Computed values

compound & space group & system & method & remark & result & lab value \\
\hline
Hg2SO4 & P2/c, No. 13 & (001) in-plane biaxial strain of -1% & r2SCAN+rVV10 & - & effective mass of electrons 0.39 m_0 & - \\
CdZnAl4O8 & Cm & - & SevenNet-0 (machine-learned potential) & without LO-TO splitting & highest Γ-point phonon frequency 729 cm⁻¹ & - \\
LiAuCuGa & F-43m, No. 216 & - & vdW-DF-C09 & - & average DOS within approximately ±0.2 eV of the Fermi level 0.258 states/eV per atom; average vF 11.80 10⁵ m/s & - \\
WMoO4 & - & 2D sheet & HSE06@PBE & - & valence band maximum below the vacuum level 6.85 eV & - \\
Ge8SSe7 & Pm, No. 6 & +3% (001) biaxial strain, out-of-plane dimension fixed & HSE06@PBE & - & calculated band gap 1.45 eV & - \\
MnCoNi2 & Pmmm, No. 47 & +0.5% [001] uniaxial strain & DFT (r2SCAN) & - & net magnetization 0.00 μ_B/atom & - \\
ScF3 & Pm-3m & - & PW91 & - & calculated Eg^dir 6.800 eV & - \\
MgCr6Al2GaAs3 & P-6m2, No. 187 & +1% (0001) biaxial strain, out-of-plane dimension fixed & PET-OMAD-S (machine-learned potential) & - & strain-induced change in total energy 3.292 meV atom⁻¹; mean in-plane stress (negative in compression) 3.748 GPa & - \\
HfZrS4 & I-4m2, No. 119 & external pressure of 5 GPa & DFT-PBEsol & - & a-axis length 4.969 Å; unit-cell parameter c 10.09 Å; density ρ 5.304 g/cm³; average nearest-neighbour interatomic distance 2.484 Å; mean distance d_avg of the 6 nearest atoms from the Zr site 2.491 Å & - \\
FeCo9 & P-6m2, No. 187 & under uniaxial strain of +4.5% in the [1-100] direction, other dimensions fixed & DFT-PBE & - & net magnetization 1.72 μ_B/atom & - \\
MgZn2O3 & C2/m, No. 12 & +1.5% (001) biaxial strain, out-of-plane dimension fixed & DFT-PBEsol & - & strain-induced change in total energy 5.140 meV atom⁻¹; mean in-plane stress (negative in compression) 5.916 GPa & - \\
baddeleyite-type TiO2 & - & +1.6% (001) biaxial strain, out-of-plane dimension fixed & DFT-PBEsol & - & strain-induced change in total energy 6.925 meV atom⁻¹; mean in-plane stress (negative in compression) 7.433 GPa & - \\
rock-salt VN & Fm-3m, No. 225 & - & DFT-PBE & - & a-axis length 4.120 Å; density ρ 6.168 g/cm³; average nearest-neighbour interatomic distance 2.060 Å & a = 4.128 Å (NaCl type), density 6.13 g/cm³ (298 K) \\
Sc4Y3N7 & C2/m, No. 12 & - & DFT (r2SCAN) & doubtful & effective mass of electrons 0.23 m_0 & - \\
Si2GeO6 & C222, No. 21 & (001) in-plane biaxial strain of +2.25% & SevenNet-l3i5 (machine-learned potential) & - & cell volume per atom 15.1 Å^3/atom & - \\
Sc6InN7 & R-3m & +1.5% biaxial strain in the (0001) plane & PET-MAD-S 1.6 (machine-learned potential) & - & strain-induced change in total energy 7.306 meV atom⁻¹; mean in-plane stress (negative in compression) 6.634 GPa & - \\